Calculated properties

When the reactant complex of the gas-phase protolysis MoH(CH3O)Cp2 + CH3OH → Mo(CH3O)2Cp2 + H2 (singlet) is calculated with ωB97X-D3(BJ), the Mo-H distance (bond that the reaction breaks) is 1.66 Å, the Mo-H Mayer bond order (bond that the reaction breaks) is 0.82, the H-O distance (bond that the reaction breaks) is 0.99 Å, the H-O Mayer bond order (bond that the reaction breaks) is 0.92, the Mo-O distance (bond that the reaction forms) is 3.87 Å and the Mo-O Mayer bond order (bond that the reaction forms) is 0.00.

We ran ωB97X-D3(BJ) on the gas-phase ligand exchange MoH2Cl2 + BH3 → MoH3Cl + BH2Cl and found that its Mo-H distance (new bond in the first product) is 1.68 Å, its Mo-H Mayer bond order (new bond in the first product) is 0.98 and its Hirshfeld charge on the Mo in the first product is 0.55 e.